r2SCAN+rVV10//rev-vdW-DF2 predicts that Co/Si-terminated CoSi₂(110) with adsorbed CH₂CNCCH₂ (remark: the same calculation in rev-vdW-DF2 missed its lab check) has a formation energy E_f with respect to gaseous CH₄, NH₃ and H₂ of 4.92 eV.

HISS predicts that SiO₂/GaN(11̄00) interface with a nearby nitrogen vacancy (4.4 Å into the GaN from interface 1, at a site bonded to 4 Ga, Fermi level at the VBM of GaN, against N2 molecules) (remark: one site in one model; not checked against measurements) has a defect formation energy in charge state +3 of -0.44 eV, a defect formation energy in charge state +2 of 0.35 eV, a defect formation energy in charge state +1 of 1.10 eV, a defect formation energy in charge state 0 of 4.53 eV and a defect formation energy in charge state -1 of 8.11 eV.

RPBE//rev-vdW-DF2 gives Rh(cyclo[CCHCHCHCH]) adsorbed on Al/Rh-terminated RhAl(110) precovered with 4.9 AlCl per nm² (cell cross-section 1.01 nm^2) (remark: the same calculation in rev-vdW-DF2 missed its lab check on clean surfaces; an adsorbed state may be short-lived) a formation energy referenced to solid Rh and gas-phase CH₄ and H₂ of 6.60 eV and an E_ads − E_ads(clean surface), positive if weaker of -0.91 eV.

rev-vdW-DF2 gives SiF adsorbed on Ir(100) (remark: this method missed its lab check) a formation energy E_f with respect to gaseous HF, SiH₄ and H₂ of -4.16 eV.

DFT (r2SCAN) predicts that gallium on the aluminum site near the interface of a-Al₂O₃ on a-In₃GaZn₂O₈ (2.3 Å into the amorphous Al2O3 from interface 2, at a site bonded to 4 O, Fermi level at the VBM of amorphous In3GaZn2O8, against α-Ga and fcc Al) (remark: one site in one model; not checked against measurements) has a defect formation energy in charge state 0 of 3.10 eV.

HISS gives near-interfacial H_i defect in an a-Y₂O₃/a-SiO₂ stack (distance to interface 1 = 3.7 Å, in a-Y₂O₃, CN(O) = 1 at q = +1, CN(Y) = 3 at q = -1, EF - E_VBM(a-Y₂O₃) = 0, μ referenced to H₂ molecules) (remark: one site in one model; its depth differs with its charge; not checked against measurements) a defect formation energy in charge state +1 of -3.24 eV.

hybrid DFT (HSE06) gives an O vacancy near the HfO₂/In-terminated InP(001) interface (1.2 Å into the amorphous HfO2 from interface 1, the upper cation-terminated (001) face of InP against HfO2, at a site bonded to 2 Hf + 1 In, Fermi level at the VBM of InP, against O2 molecules) (remark: one site in one model; a nearby site is lower; a lower state of another sort isn't counted; a lower structure may be missing; not checked against measurements) a defect formation energy in charge state +2 of 2.21 eV.

HSE06 (relaxed in HSE06) predicts that F_i in a-Ga-Zn-O (Ga:Zn = 1:1) (site where it relaxes to a fluoride ion in charge state -1, F coordinated to two Zn atoms at 1.94 and 1.99 Å, EF at the CBM, relative to ½F₂) (remark: a learned potential made the glass; not checked against measurements; one site in one model; includes a lasting rearrangement of the glass) has a formation energy in charge state -1 of -3.73 eV.

r2SCAN+rVV10//rev-vdW-DF2 gives HCO adsorbed on O-precovered Ru(101̄5) with 8.9 O atoms per nm² (cell cross-section 1.35 nm^2) (remark: the same calculation in rev-vdW-DF2 missed its lab check on clean surfaces; the layer rearranges into a higher form than its reference, and a lower one may exist; the search may have missed a lower arrangement of the layer) a formation energy E_f with respect to gaseous CH₄, H₂O and H₂ of 1.74 eV and an E_ads − E_ads(clean surface), positive if weaker of 1.09 eV.

HSE06 (relaxed in HSE06) predicts that F_i defect in amorphous In-Ga-Zn oxide, cation ratio In:Ga:Zn = 2:2:1 (site where it relaxes to a fluoride ion in the -1 charge state, d(F–Zn) = 2.00 Å, d(F–In) = 2.20, 2.47 Å, EF = EC, μ_F = ½E(F₂)) (remark: a learned potential made the glass; not checked against measurements; one site in one model; includes a lasting rearrangement of the glass) has a formation energy in charge state -1 of -3.18 eV.

RPBE//rev-vdW-DF2 gives AlH(Me-amd) adsorbed on Al/Cu-terminated η2-CuAl(001) (axes b < c < a) (Me-amd: N,N'-dimethylacetamidinate) (remark: the same calculation in rev-vdW-DF2 missed its lab check) an energy of formation from Al(s), CH₄(g), NH₃(g) and H₂(g) of 4.07 eV.

hybrid DFT (HSE06) predicts that an O vacancy near the interface of ZrO2/SiO2 on Si(001) (0.4 Å into the amorphous SiO2 from interface 3, the second interface of SiO2 with ZrO2, at a site bonded to 1 Si + 2 Zr, Fermi level at the VBM of Si, against O2 molecules) (remark: one site in one model; not checked against measurements) has a defect formation energy in charge state +2 of 5.67 eV and a defect formation energy in charge state 0 of 5.46 eV.